In the lab, WS2 (P63/mmc) shows a band gap of 1.35 eV (layer-type). According to HSE06+D3(BJ), 2H-WS2 (space group P63/mmc) has a calculated largest energy gap near the Fermi level of 1.316 eV and a calculated energy gap between occupied and unoccupied states of 1.316 eV.
At the HSE06 level, a Ra atom occupying a La lattice site (Ra(La)) (6-fold site) in La3AgO6 (space group P2/m) (1 in every 12 substituted) shows a calculated largest energy gap near the Fermi level of 1.945 eV, a calculated energy gap between occupied and unoccupied states of 0.370 eV, a net spin magnetization integrated over the cell of 1 μ_B and a largest single-site spin moment (m_max) of 0.202 μ_B.